Calculated properties

* Nb5V4O12 (space group Pmn21): r2SCAN+U ΔHf -2.49 eV atom⁻¹
* Li4UO5 (space group I4/m): DFT (r2SCAN) ΔHf -2.71 eV atom⁻¹ [measured: formation enthalpy = -2639.4 kJ/mol (298.15 K, solution calorimetry)]
* PdPb (space group Pnma): DFT (r2SCAN) ΔHf -0.29 eV atom⁻¹
* RbPd2Te3 (space group R-3m): r2SCAN+rVV10 ΔHf -0.61 eV atom⁻¹
* V6GaAs (space group P4/mmm): r2SCAN+rVV10 ΔHf -0.25 eV atom⁻¹
* La2(SeO3)3 (space group P-1): DFT (r2SCAN) ΔHf -2.01 eV atom⁻¹ [measured: La2(SeO3)3 (Pnma): formation enthalpy = -2852.2 kJ/mol (298 K)]
* cuprite (Cu2O): r2SCAN+rVV10 ΔHf -0.49 eV atom⁻¹ [measured: formation enthalpy = -170.7 kJ/mol (298 K)]
* LiTiCoGe (space group F-43m): r2SCAN+rVV10 ΔHf -0.52 eV atom⁻¹
* Zn2Re2O9 (space group C2/m): DFT (r2SCAN) ΔHf -1.65 eV atom⁻¹
* ZrO(O2) (space group P21/m): DFT (r2SCAN) ΔHf -2.60 eV atom⁻¹
* Nb5AlSn2 (space group I4/mcm): r2SCAN+rVV10 ΔHf -0.31 eV atom⁻¹
* TlSn2Sb (space group P4/mmm): r2SCAN+rVV10 ΔHf 0.16 eV atom⁻¹
* Ga8ON7 (space group P3m1): DFT (r2SCAN) ΔHf -0.68 eV atom⁻¹
* Hf2InB2 (space group P-6m2): DFT (r2SCAN) ΔHf -0.78 eV atom⁻¹
* GeSi2 (space group P42/ncm): DFT (r2SCAN) ΔHf 0.07 eV atom⁻¹
* Mg2Ni3O8 (space group R-3m): r2SCAN+U ΔHf -1.49 eV atom⁻¹
* GeS2 (space group P21/c): HSE06+D3 ΔHf -0.39 eV atom⁻¹ [measured: GeS2 (phase not stated): formation enthalpy = -125.4 kJ/mol (298 K)]
* BaZnOSe (space group Cmcm): hybrid DFT (HSE06) ΔHf -1.88 eV atom⁻¹
* NaAuS (space group Ccc2): DFT (PBEsol) ΔHf -0.64 eV atom⁻¹
* CaYMgSi2 (space group Pnma): DFT (r2SCAN) ΔHf -0.60 eV atom⁻¹
* BaCr2P2 (space group I4/mmm): DFT (r2SCAN) ΔHf -0.84 eV atom⁻¹
* Ba2Ta5Nb10O32 (space group R3): DFT (r2SCAN) ΔHf -2.96 eV atom⁻¹
* rhombohedral perovskite HgTiO3 (space group R3c): DFT (r2SCAN) ΔHf -2.09 eV atom⁻¹
* SrY2H4O2 (space group I4/mmm): DFT (r2SCAN) ΔHf -1.83 eV atom⁻¹
* Mg2NiO4 (space group Imma): r2SCAN+U ΔHf -2.03 eV atom⁻¹
* LaRh3B (space group Pm-3m): DFT (LDA) ΔHf -0.67 eV atom⁻¹
* Li7V2O6F3 (space group C2/m): r2SCAN+U ΔHf -2.70 eV atom⁻¹
* HgZn2Se3 (space group Cmc21): DFT (r2SCAN) ΔHf -0.64 eV atom⁻¹
* BaAg4Al (space group P-6m2): DFT (r2SCAN) ΔHf -0.16 eV atom⁻¹
* LiSc2Ag (space group F-43m): DFT (r2SCAN) ΔHf 0.08 eV atom⁻¹
* Re3ON (space group P63mc): DFT (r2SCAN) ΔHf -0.42 eV atom⁻¹
* Cs2Zn2(SO4)3 (space group P213): hybrid DFT (HSE06) ΔHf -1.66 eV atom⁻¹